Calculated properties

| Formula | Symmetry | Functional | Crystallographic density D$_x$ [g/cc] | Decomposition energy ΔE$_d$ (compound minus competing phases) [meV per atom] | E$_{coh}$ [eV per atom] | DOS at the Fermi level [per eV per atom] |
|---|---|---|---|---|---|---|
| ScCoAsTe | #156 | r2SCAN | 5.72 | 178 | 4.23 | 0.28 |